Simulation summary

crystal	symmetry	system	functional	remark	result
Ag2BC11F10	Cm	far pair	HSE06+D3(BJ)	-	calculated widest gap near the Fermi level 2.052 eV; calculated gap between filled and empty levels 1.020 eV; net spin moment of the cell 2 μB; largest spin moment on one atom 0.196 μB
La3Ag4Sn2Ge2	C2/m	In at the Sn position (In_Sn), 1 out of 6	rev-vdW-DF2	doubtful: it includes the strain energy of another functional's geometry	substitution energy 0.3 eV